Computed values

With r²SCAN, we obtain for CaSnSe2 (space group P4/mmm) an average volume per atom of 26.9 A^3/atom.
Calculations on trigonal SnGeTiO6 (space group P312, trigonal) with r²SCAN yield an average volume per atom of 10.5 A^3/atom.
With r²SCAN, we obtain for tetragonal WRh5Al4 (space group P4/mmm, tetragonal) an average volume per atom of 13.4 A^3/atom.
With LDA, we obtain for tetragonal SbSO (space group I4/mmm, tetragonal) an average volume per atom of 17.0 A^3/atom.